Calculated properties

At the HSE06 level, Co substituting for Ir (4-fold site) in Y2Ir3PdGa4 in C222 (1 in 9) shows a substitution energy of 1.70 eV.
According to r2SCAN, the Pt_Ni defect (site 1 of 2) in Ni₃Al₂ in No. 43 (sublattice concentration 1/18) has a substitution energy of -0.64 eV.
At the r2SCAN+D3(BJ)-ATM level, Pd substituting for Hf in cotunnite HfO2 in Pnma (1 in 8) shows a substitution energy of 10.92 eV.
According to HSE06, the Sn_Sb defect in Sc₃Sb₂Te in No. 12 (sublattice concentration 1/10) has a substitution energy of 0.79 eV.
At the r2SCAN level, the As_Ge defect (next to 1 Si and 3 Sn) in Sn₇Ge₂Si₅ in No. 160 (sublattice concentration 1/6) shows a substitution energy of 0.41 eV.
According to r2SCAN, the Mg_Ti defect (next to 8 Mn) in Ti₄Mn₃Fe in No. 123 (sublattice concentration 1/16) (remark: doubtful) has a substitution energy of 0.94 eV.
According to PET-OMat-S (machine-learned potential), the Na_Pd defect (site 1 of 2) in alpha-NbPd₃ (sublattice concentration 1/27) has a substitution energy of 2.08 eV.
According to MACE-MPA-0 (machine-learned potential), S substituting for P (next to 4 In) in In5GaP4As2 in P-4m2 (1 in 8) has a substitution energy of -0.31 eV.
According to PET-OMat-S (machine-learned potential), the Li_Au defect in YPtAuIn in No. 216 (sublattice concentration 1/8) has a substitution energy of 0.02 eV.
At the r2SCAN+SOC level, the Bi_Ge defect (4-fold site) in Ba₂AuIn₄Ge₃ in No. 21 (sublattice concentration 1/9) (remark: doubtful: it includes the strain energy of another functional's geometry) shows a substitution energy of 0.10 eV.
According to PET-OMat-S (machine-learned potential), the Se_Sb defect (next to 1 Ga and 3 In) in In₂Ga₄AlSb₇ in No. 44 (sublattice concentration 1/14) has a substitution energy of -0.59 eV.
According to OFR2, the Pb_Sn defect (site 3 of 4) in MgLa₂Sn₉ in No. 123 (sublattice concentration 1/18) (remark: doubtful: it includes the strain energy of another functional's geometry) has a substitution energy of 0.11 eV.
According to r2SCAN+SOC, the Ag_Mg defect in BaCaMg in No. 107 (sublattice concentration 1/9) (remark: doubtful: it includes the strain energy of another functional's geometry) has a substitution energy of -0.29 eV.
At the r2SCAN level, the Sn_Sb defect in InAlPSb in No. 26 (sublattice concentration 1/8) (remark: doubtful) shows a substitution energy of 0.90 eV.
According to HSE06, the Ru_Ir defect in V₆IrAl in No. 200 (sublattice concentration 1/4) has a substitution energy of 1.02 eV.
According to PET-OMat-S (machine-learned potential), the Nb_Pt defect in pyrite-type PtN₂ (sublattice concentration 1/8) has a substitution energy of -0.55 eV.